Calculated properties

PBE0-D3(BJ)//ωB97X-D3(BJ) run on gas-phase dissociative electron attachment e⁻ + TaEtCl → TaEt + Cl⁻ (remark: not checked against measurements; a ground state's spin is unsure) finished: thermochemical threshold energy at 0 K = 1.72 eV
CCSD(T)//ωB97X-D3(BJ) run on gas-phase dissociative ionization e⁻ + styrene → Ph⁺ + C2H3 + 2 e⁻ finished: thermochemical threshold energy at 0 K = 13.17 eV